Simulation summary

Calculations on trigonal Se3 Sn1 Te1 Zr1 (space group P3m1) (using the ZrPtSe3Te cell parameters) with DFT (r2SCAN) yield a density of states within about 0.2 eV of the Fermi energy of 0.187 states/eV per atom.